DFT results

With r2SCAN meta-GGA, we obtain for K2CmF6 [Immm] a ⟨q_Bader⟩(K) of 0.90 e, an average Bader charge of Cm of 2.65 e and a ⟨q_Bader⟩(F) of -0.74 e. Calculations on Al4RuCa [Pmma] with r2SCAN meta-GGA yield a ⟨q_Bader⟩(Ca) of 1.33 e, a ⟨q_Bader⟩(Ru) of -4.80 e and a ⟨q_Bader⟩(Al) of 0.87 e. With r2SCAN meta-GGA, we obtain for GaIn2Pt2PdZr3 [Amm2] a ⟨q_Bader⟩(Zr) of 1.71 e, a ⟨q_Bader⟩(Pd) of -1.24 e, a ⟨q_Bader⟩(Pt) of -1.98 e, a ⟨q_Bader⟩(In) of 0.02 e and a ⟨q_Bader⟩(Ga) of 0.05 e. Calculations on MoSn3Ba4O12 [I4/mmm] with r2SCAN+U yield a ⟨q_Bader⟩(Ba) of 1.58 e, a ⟨q_Bader⟩(Sn) of 2.59 e, a ⟨q_Bader⟩(Mo) of 2.34 e and a ⟨q_Bader⟩(O) of -1.37 e. With r2SCAN+rVV10, we obtain for La5As4Se [C2/m] a ⟨q_Bader⟩(La) of 1.66 e, a ⟨q_Bader⟩(As) of -1.72 e and a ⟨q_Bader⟩(Se) of -1.39 e. Calculations on GaIn2AgBa [I4mm] with r2SCAN meta-GGA yield a ⟨q_Bader⟩(Ba) of 1.25 e, a ⟨q_Bader⟩(Ag) of -0.66 e, a ⟨q_Bader⟩(In) of -0.06 e and a ⟨q_Bader⟩(Ga) of -0.47 e. With r2SCAN meta-GGA, we obtain for Ga3CoY4 [Pmm2] a ⟨q_Bader⟩(Y) of 1.52 e, a ⟨q_Bader⟩(Co) of -1.54 e and a ⟨q_Bader⟩(Ga) of -1.52 e. With r2SCAN meta-GGA, we obtain for GdNi3Al9 [R32] a ⟨q_Bader⟩(Gd) of 1.30 e, a ⟨q_Bader⟩(Ni) of -3.73 e and a ⟨q_Bader⟩(Al) of 1.16 e. Calculations on Be13Hf [Fm-3c] with r2SCAN meta-GGA yield a ⟨q_Bader⟩(Hf) of 1.56 e and a ⟨q_Bader⟩(Be) of -0.12 e. Calculations on CsPdP2O7 [C2] with r2SCAN meta-GGA yield a ⟨q_Bader⟩(Cs) of 0.94 e, a ⟨q_Bader⟩(Pd) of 1.35 e, a ⟨q_Bader⟩(P) of 3.85 e and a ⟨q_Bader⟩(O) of -1.43 e. Calculations on LaPt2Ga2 [I4/mmm] with r2SCAN meta-GGA yield a ⟨q_Bader⟩(La) of 1.65 e, a ⟨q_Bader⟩(Pt) of -1.07 e and a ⟨q_Bader⟩(Ga) of 0.25 e. Calculations on γ-phosphorus(V) nitride with r2SCAN meta-GGA yield a ⟨q_Bader⟩(P) of 3.58 e and a ⟨q_Bader⟩(N) of -2.15 e.